Task: estimate the transition-state theory on ωB97M-V//r²SCAN+rVV10 result for the reaction OH* + aniline → NHPh* + H2O on α-cristobalite SiO2(101) with 4.9 Q³ silanols per nm² (10 Pa gas pressure, 1.63 nm² cell) (remark: r2SCAN+rVV10 missed its lab check on sticking probabilities).
Answer: Arrhenius activation energy for reaction from the adsorbed state (250 °C) 1.71 eV, log10[k(250 °C)/s⁻¹] for the adsorbed precursor state reacting -4.8, log10(k_−1/s⁻¹) for the reverse step at 250 °C 3.8 and log10 γ (γ = reaction probability per collision) at 250 °C -15.0